Simulation summary

triclinic ordered GaTe0.5S2.5 in #1 by r²SCAN → unit-cell edge length a 6.350 Å, unit-cell parameter b 6.398 Å
Zr3GeO8 in I-42m, Ca substituting for Zr (8-fold site), 1 in 6 by r²SCAN → unit-cell edge length a 5.072 Å, unit cell dimension c 10.62 Å, average of the 8 shortest interatomic distances from the doping site 2.377 Å, relative change in volume per atom 3.501 %
beta-MnNi, Au substituting for Ni, sublattice concentration 1/16 by PBEsol → unit-cell edge length a 2.889 Å, average of the 8 shortest interatomic distances from the doping site 2.586 Å, relative change in volume per atom 2.093 %
Ca2Pt4AgGa3 in P-4m2, Zn substituting for Ga (5-fold site), 1 in 12 by r²SCAN → unit-cell edge length a 4.115 Å, unit cell dimension c 11.16 Å, average of the 5 shortest interatomic distances from the doping site 2.533 Å, relative change in volume per atom -0.019 %